Computed values

Sc2Hf3N4 in P-3m1 by BEEF-vdW -> calculated band gap 0.00 eV
Cs2Rh2NiS4 in No. 67, -2.4% (001) biaxial strain by PET-OMAD-S (machine-learned potential) -> V/N 23.4 A^3/atom